trigonal tin silicide SnSi3 (P3m1, No. 156) by PET-MAD-S 1.6 (machine-learned potential) → E_form 0.15 eV per atom
BaTiGe (P4/nmm) by PBE → E_form -0.44 eV per atom
monoclinic Mn3As2P10 (P21/c, No. 14) by PBE → E_form -0.25 eV per atom
monoclinic indium gallium arsenide InGa5As6 (Cm, No. 8) by r²SCAN (remark: doubtful: it includes the strain energy of another functional's geometry) → E_form -0.44 eV per atom
ZnInAl (P4mm) by PBEsol → E_form 0.14 eV per atom
trigonal calcium tin lead chloride CaSnPbCl6 (P312, No. 149) by PBE (remark: doubtful: it includes the strain energy of another functional's geometry) → E_form -1.54 eV per atom
ScAlSb2 (R3m) by PET-OMat-S (machine-learned potential) → E_form -0.25 eV per atom
tetragonal indium scandium aluminum nitride In2ScAlN4 (I-4, No. 82) by MACE-MPA-0 (machine-learned potential) → E_form -0.72 eV per atom
monoclinic Si5GeSb8 (Cc, No. 9) by PBEsol (remark: doubtful: it includes the strain energy of another functional's geometry) → E_form 0.30 eV per atom
triclinic YTaBr7Cl (P1, No. 1) by LDA (remark: doubtful: it includes the strain energy of another functional's geometry) → E_form -1.60 eV per atom
monoclinic lanthanum yttrium lutetium oxide La2YLuO6 (Pm, No. 6) by PBE → E_form -3.46 eV per atom
orthorhombic Sc2HfNbAg4 intermetallic (Pmm2, No. 25) by PBE (remark: doubtful: it includes the strain energy of another functional's geometry) → E_form 0.03 eV per atom
hexagonal GaBN2 (P-62m, No. 189) by r²SCAN (remark: doubtful: it includes the strain energy of another functional's geometry) → E_form -0.54 eV per atom
tetragonal tantalum dioxychloride (P4/mmm, No. 123) by SevenNet-0 (machine-learned potential) → E_form -2.36 eV per atom
rhombohedral barium aluminum lead oxide BaAl2PbO6 (R32, No. 155) by optB86b-vdW (remark: doubtful: it includes the strain energy of another functional's geometry) → E_form -2.44 eV per atom
tetragonal Cd4SeTe3 (P-4m2, No. 115) by PBEsol → E_form -0.41 eV per atom
HfTa2C2Si (P-3m1) by r²SCAN (remark: doubtful: it includes the strain energy of another functional's geometry) → E_form -0.65 eV per atom
orthorhombic GeRuSe4 (Cmmm, No. 65) by PBE → E_form 0.01 eV per atom
orthorhombic Ta2V2GeSi7 (Imm2, No. 44) by PET-OMat-S (machine-learned potential) → E_form -0.33 eV per atom
monoclinic Co5Pd intermetallic (Cm, No. 8), FM by PBEsol → E_form 0.06 eV per atom
orthorhombic Fe2MnPd2Ni3 intermetallic (Pmm2, No. 25) by PET-OMat-S (machine-learned potential) (remark: not the ground state) → E_form -0.06 eV per atom
orthorhombic SnGeSi2O8 (Imm2, No. 44) by PBEsol → E_form -2.16 eV per atom
monoclinic potassium lithium tantalum oxide KLiTa2O6 (C2, No. 5) by PBEsol → E_form -2.70 eV per atom
trigonal Al3As2Sb (P3m1, No. 156) by PBEsol → E_form -0.29 eV per atom